tantalum diboride (P6/mmm), Fe_{i} center | optB86b-vdW on r2SCAN geometries (remark: not checked against measurements; it pushes an atom of B off its site) | Fe defect formation energy (reference: elemental bulk Fe) 4.25 eV
gold (Fm-3m), Fe_{Au} center | RPBE on r2SCAN geometries (remark: not checked against measurements) | Fe defect formation energy (reference: elemental bulk Fe) 0.50 eV
niobium trialuminide (I4/mmm), Ta_{Nb} center, chemical potentials bounded by the elemental phases or spontaneous vacancy formation, competing compounds not considered | RPBE on r2SCAN geometries (remark: not checked against measurements) | heat of solution of bulk tantalum at the Nb-rich limit 0.42 eV | heat of solution of bulk tantalum at the Al-rich limit -1.25 eV
titanium disilicide (Fddd), Cd_{Ti} center, chemical potentials bounded by the elemental phases or spontaneous vacancy formation, competing compounds not considered | PBEsol on r2SCAN geometries (remark: not checked against measurements) | heat of solution of bulk cadmium at the Ti-rich limit 4.05 eV | heat of solution of bulk cadmium at the Si-rich limit 2.05 eV
hafnium mononitride (Fm-3m), In_{Hf} center, chemical potentials bounded by the elemental phases or spontaneous vacancy formation, competing compounds not considered | RPBE on r2SCAN geometries (remark: not checked against measurements) | heat of solution of bulk indium at the Hf-rich limit 4.71 eV | heat of solution of bulk indium at the N-rich limit 3.94 eV
Ta4N3 (I4/mmm), Mn_{N} center, ordered-vacancy NaCl-type structure, most stable of the symmetry-inequivalent sites | optB86b-vdW on r2SCAN geometries (remark: not checked against measurements) | dissolution energy of Mn with bulk Mn and N2 as reference states 6.35 eV
Ni2Al3 (P-3m1), Rh on Al's site, the lowest of the inequivalent sites, rich limits set by the pure elements or spontaneous vacancies, ignoring other compounds | r2SCAN (remark: not checked against measurements) | heat of solution of bulk rhodium at the Ni-rich limit 0.20 eV | heat of solution of bulk rhodium at the Al-rich limit 1.27 eV
TaSi2 (P6222), Cr on Ta's site | r2SCAN (remark: not checked against measurements) | dissolution energy of Cr with elemental bulk Cr and Ta as reference states 1.35 eV
RuAl (Pm-3m), La on Al's site, rich limits set by the pure elements or spontaneous vacancies, ignoring other compounds | r2SCAN (remark: not checked against measurements) | heat of solution of bulk lanthanum at the Ru-rich limit 1.61 eV | heat of solution of bulk lanthanum at the Al-rich limit 3.03 eV
niobium diboride (P6/mmm), Ir_{i} center | r2SCAN (remark: not checked against measurements; the ideal crystal is unstable in this method; it pushes an atom of B off its site) | Ir defect formation energy (reference: elemental bulk Ir) 6.30 eV
IrO2 (P42/mnm), In on Ir's site | optB86b-vdW on r2SCAN geometries (remark: not checked against measurements) | dissolution energy of In with elemental bulk In and Ir as reference states -1.30 eV
amorphous organosilicate dielectric (SiCOH) containing one -CH3 group per silicon atom (simulated as Si22C22O33H66), one Cl2 molecule, at the minimum-energy site of one simulation cell, centre 1.9 Å from the closest atom of the guest-free glass, closest contact Cl···H = 2.66 Å | r2SCAN on r2SCAN+rVV10 geometries (remark: not checked against measurements; the glass is a bond-switching model; for the intact gas, which may also react with the glass) | incorporation energy relative to the isolated gas species (negative if bound) 0.02 eV
cobalt disilicide (Fm-3m), O_{i} center, preferred site, O chemical potential from O2(g) | r2SCAN+rVV10 on rescaled r2SCAN geometries (remark: not checked against measurements) | dissolution energy neglecting zero-point vibrations -1.13 eV | E_sol incl. r2SCAN ZPE -1.11 eV
zirconium disilicide (Cmcm), C_{i} center, lowest-energy site, diamond reference for C | PBEsol on rescaled r2SCAN geometries (remark: not checked against measurements) | dissolution energy neglecting zero-point vibrations 2.80 eV
platinum dialuminide (Fm-3m), Mo_{Al} center, chemical potentials bounded by the elemental phases or spontaneous vacancy formation, competing compounds not considered | RPBE on r2SCAN geometries (remark: not checked against measurements) | heat of solution of bulk molybdenum at the Pt-rich limit 0.94 eV | heat of solution of bulk molybdenum at the Al-rich limit 2.26 eV
aluminum (Fm-3m), W_{Al} center | PBEsol on r2SCAN geometries (remark: not checked against measurements) | W defect formation energy (reference: elemental bulk W) -0.18 eV